First-principles data

α-Al2O3, aluminum-site germanium next to aluminum-site germanium (Ge_Al–Ge_Al), charge +1, spin 1/2, about C3 symmetry, nucleus: O with 3 Al at 1.85 to 2.00 Å and 1 Ge at 1.89 Å, 1.89 Å from the atom with the most spin, mean of 3 alike by HSE06 (remark: this charge is never the stable one; the sign means little, as η is near 1) -> nuclear quadrupole coupling constant of ¹⁷O 2.78 MHz, quadrupolar asymmetry parameter ηQ 0.98
baddeleyite-type HfO2, hafnium-site tin next to hafnium-site tin (Sn_Hf–Sn_Hf), charge -1, spin 1/2, about C1 symmetry, nucleus: O with 3 Hf at 2.12 to 2.20 Å and 1 Sn at 2.36 Å, 2.36 Å from the atom with the most spin by DD-PBE0 on HSE06 geometries (remark: this charge is never the stable one; the sign means little, as η is near 1) -> nuclear quadrupole coupling constant of ¹⁷O -0.70 MHz
ZrSiO4 (I41/amd), vacancy of O next to a vacancy of O, charge -3, spin 1/2, about C1 symmetry, nucleus: O with 1 Si at 1.70 Å and 2 Zr at 2.10 to 2.20 Å, 3.8 Å from the atom with the most spin by DD-PBE0 on HSE06 geometries (remark: the sign means little, as η is near 1) -> nuclear quadrupole coupling constant of ¹⁷O -2.52 MHz
baddeleyite (ZrO2), zirconium-site barium (Ba_Zr), charge -1, spin 1/2, about C1 symmetry, nucleus: O with 1 O at 2.05 Å and 4 Zr at 2.14 to 2.74 Å, with the most spin by r2SCAN on HSE06 geometries (remark: this charge is never the stable one) -> nuclear quadrupole coupling constant of ¹⁷O -7.06 MHz, N↑ − N↓ in the atom's Voronoi cell 0.499 electrons
HfZrO4 (Pc), zirconium-site lanthanum next to hafnium-site tungsten (La_Zr–W_Hf), polar orthorhombic phase, Hf and Zr in alternate (001) planes, charge -2, spin 3/2, about C1 symmetry, nucleus: O with 1 Hf at 2.03 Å and 2 Zr at 2.04 to 2.15 Å, 2.85 Å from the atom with the most spin by r2SCAN on HSE06 geometries (remark: the sign means little, as η is near 1) -> nuclear quadrupole coupling constant of ¹⁷O 0.92 MHz
low quartz (SiO2), silicon-site gallium next to a copper interstitial (Ga_Si–Cu_i), charge -1, spin 1/2, about C1 symmetry, nucleus: O with 1 Si at 1.60 Å, 1 Ga at 1.85 Å and 1 Cu at 1.96 Å, 1.96 Å from the atom with the most spin by DD-PBE0 on HSE06 geometries (remark: this charge is never the stable one; the sign means little, as η is near 1) -> nuclear quadrupole coupling constant of ¹⁷O -4.26 MHz